PBEsol+DMFT gives the Fe-Pd-Au compound FePd₅Au₂ (I4/mmm) (remark: doubtful: differences from other cells or methods may come from unequal k-meshes, smearings or other settings) a largest screened d-shell local moment in the paramagnetic phase of 3.254 μB and a maximum instantaneous local moment of a d shell of 3.336 μB. PBEsol+DMFT gives Co₃C₂Se₂O₁₀ (C2/m) a largest screened d-shell local moment in the paramagnetic phase of 2.885 μB and a maximum instantaneous local moment of a d shell of 2.907 μB. PBEsol+DMFT predicts that SnGe₃RuP₄ (P1) has a largest screened d-shell local moment in the paramagnetic phase of 0.000 μB and a maximum instantaneous local moment of a d shell of 1.358 μB. PBEsol+DMFT gives CaNiSb₂ (calcium nickel antimonide) (P4/nmm) a largest screened d-shell local moment in the paramagnetic phase of 0.074 μB, a maximum instantaneous local moment of a d shell of 0.951 μB and a mass enhancement m*/m of 1.199. PBEsol+DMFT gives In substituting for Sn in NbSn2S6 (C2/m) (1 in 12) a largest screened d-shell local moment in the paramagnetic phase of 0.201 μB and a maximum instantaneous local moment of a d shell of 1.663 μB. PBEsol+DMFT predicts that the (100) surface of ScCo₄Sb₂ (scandium cobalt antimonide) (P4₂/mnm) (10.9 Å thick) has a largest screened d-shell local moment in the paramagnetic phase of 1.349 μB, a maximum instantaneous local moment of a d shell of 1.754 μB and a mass enhancement m*/m of 2.464. PBEsol+DMFT predicts that the Mn-Ni-Al compound MnNi₂Al₃ (P4/mmm) has a largest screened d-shell local moment in the paramagnetic phase of 2.132 μB and a maximum instantaneous local moment of a d shell of 2.680 μB. PBEsol+DMFT predicts that a magnesium substitutional on indium in TiAl3-type Pd₃In (1 in every 8 substituted) has a largest screened d-shell local moment in the paramagnetic phase of 0.026 μB and a maximum instantaneous local moment of a d shell of 0.686 μB. PBEsol+DMFT gives Ag2FeCuAs2O8 (P-4) a largest screened d-shell local moment in the paramagnetic phase of 3.818 μB and a maximum instantaneous local moment of a d shell of 3.847 μB. PBEsol+DMFT gives Ti₄GeC₂S (Amm2) a largest screened d-shell local moment in the paramagnetic phase of 0.067 μB, a maximum instantaneous local moment of a d shell of 1.561 μB and a mass enhancement m*/m of 1.108. PBEsol+DMFT gives the (001) surface of HfW₂TiO₈ (hafnium tungsten titanium oxide) (Immm) (6.9 Å thick) a largest screened d-shell local moment in the paramagnetic phase of 0.227 μB, a maximum instantaneous local moment of a d shell of 1.261 μB and a mass enhancement m*/m of 1.192. PBEsol+DMFT gives a neutral copper vacancy (site 2 of 2) in Ni-Cu compound Ni₃Cu₄ (I4/mmm) (35-site supercell) a largest screened d-shell local moment in the paramagnetic phase of 0.274 μB and a maximum instantaneous local moment of a d shell of 1.013 μB. PBEsol+DMFT predicts that an erbium substitutional on molybdenum in 2H-MoS₂ (P6₃/mmc) (1 in every 8 substituted) has a largest screened d-shell local moment in the paramagnetic phase of 0.385 μB and a maximum instantaneous local moment of a d shell of 1.776 μB. PBEsol+DMFT predicts that PtSnV2Se8 (C2/m) has a largest screened d-shell local moment in the paramagnetic phase of 1.285 μB, a maximum instantaneous local moment of a d shell of 2.107 μB and a mass enhancement m*/m of 2.210. PBEsol+DMFT gives the (100) surface of Sc-Pd-Sn compound Sc₂Pd₂Sn (P4/mbm) (3.7 Å thick) a largest screened d-shell local moment in the paramagnetic phase of 0.018 μB, a maximum instantaneous local moment of a d shell of 0.742 μB and a mass enhancement m*/m of 1.006. PBEsol+DMFT gives neutral antisite chromium on the manganese sublattice (site 1 of 2) in Mn₂CrGeS₆ (R3) (30-site supercell) a largest screened d-shell local moment in the paramagnetic phase of 2.923 μB and a maximum instantaneous local moment of a d shell of 3.202 μB.